Within r2SCAN ΔSCF on r2SCAN+rVV10 geometries, an F atom (in F3S; bonded to S; F-S 1.61 Å) of reacted SF6 (split into F3S (on Si) and 3 × F (on Si)) on clean Si(100)-p(2×2) with buckled dimers (coverage 0.85 per nm²) (remark: not checked against measurements; other products may be lower) is found to have an initial-state component of the F 1s binding energy shift with respect to F bound to S in gaseous SF$_{6}$ of -0.53 eV.
Within transition-state theory on HSE06-D3(BJ)//r2SCAN+rVV10, the etch step (*Ge)(*GeH)2GeH + HF(g) → (*GeH)2GeHF + *GeH (HF breaking the Ge-Ge back bond) on slab of Ge(110) whose top-layer atoms are each capped with one H (1.36 nm² cell) (remark: r2SCAN+rVV10 missed its lab check on barriers) is found to have a base-10 logarithm of the reaction rate in s⁻¹ per unoccupied site, starting from the gaseous reactant at 1 Torr and 25 °C of -25.8, a base-10 logarithm of the reaction rate in s⁻¹ per unoccupied site, starting from the gaseous reactant at 1 Torr and 250 °C of -13.3, a base-10 logarithm of the reaction rate in s⁻¹ per unoccupied site, starting from the gaseous reactant at 1 Torr and 600 °C of -6.6 and a log10 k (k in s⁻¹, reaction from the adsorbed state, 25 °C) of -19.0.
Within PBEsol at r2SCAN's lattice, Si on Al's site next to a vacancy of Al in α-Al2O3 (R-3c) (charge -2, C3 symmetry) is found to have a mean Si–O distance (defect Si to 3 O neighbours) of 1.775 Å.
The band of the Si-H stretch of SiH bonded to Ge and two Si (one mode per cell) at the reacting site after the step Si2H6(g) → Si2H5* + H* (at the two atoms of one dimer (bare Si and bare Si)) on clean Si0.75Ge0.25(001)-2×1 (2.4 nm² cell) was studied in r2SCAN+rVV10 (remark: the product may have lower forms), where its harmonic frequency equals 2151 1/cm, its anharmonicity-corrected wavenumber (Morse model) equals 2071 1/cm and its vibrational wavenumber in the harmonic approximation with hydrogen exchanged for deuterium equals 1547 1/cm.